Simulation summary

MS2 run on WMoSTe3 (space group Pmc2_1), sheet, 1L (remark: doubtful: it includes the strain energy of another functional's geometry) finished: formation energy from the elements = -0.34 eV/atom
GGA-PBEsol run on AgAuIn2O4 (space group P-6m2), (11-20) facet, slab thickness = 6.6 Å finished: work function φ = 4.72 eV
HSE06@PBE run on rock-salt CaSe, (001) facet, slab thickness = 11.8 Å finished: theoretical electronic band gap = 3.26 eV; vs experiment: bulk CaSe (NaCl type, Fm-3m): band gap = 3.85 eV (single crystal, 2 K, indirect, X conduction band to Gamma valence band)
RPBE run on AgAl (space group Pmmn), neutral H interstitial (H(i)), -1.2% biaxial (010) strain, 32-atom supercell, Ag-rich conditions (remark: doubtful: it includes the strain energy of another functional's geometry) finished: E_form = 1.04 eV
HSE06@PBE run on LiYNCl (space group R3m), (11-20) surface, 3.5 Å film finished: theoretical electronic band gap = 2.81 eV
GGA-PBEsol run on Lu2Al2GeSi (space group Imm2), (100) facet, slab thickness = 4.0 Å finished: electronic DOS in a window of about ±0.2 eV centered on the Fermi energy = 0.796 states/eV per atom
GGA-PBEsol run on C54 TiSi2 (space group Fddd), (100) surface, 6.0 Å film finished: electronic DOS in a window of about ±0.2 eV centered on the Fermi energy = 0.707 states/eV per atom
HSE06@PBE run on Cd3SeS2 (space group Imm2) finished: theoretical electronic band gap = 1.69 eV
PW91 run on Ge2Se3S (space group C2) finished: average electron effective mass = 0.55 m₀
r²SCAN run on GaAl2 (space group Immm), (001) facet, slab thickness = 13.0 Å finished: electronic DOS in a window of about ±0.2 eV centered on the Fermi energy = 0.424 states/eV per atom
revPBE run on RbLi4La (space group P6/mmm) finished: theoretical electronic band gap = 0.00 eV
GGA-PBEsol run on Pb3S2Se (space group C2/m) (remark: doubtful) finished: average electron effective mass = 0.14 m₀